Computed values

| compound | symmetry | theory | result |
|---|---|---|---|
| BaCaSn2Te2O12 | P312 | r2SCAN | calculated VBM–CBM gap 3.51 eV |
| AuInAl | R-3m | r2SCAN | magnetization M 0.00 μ_B/atom |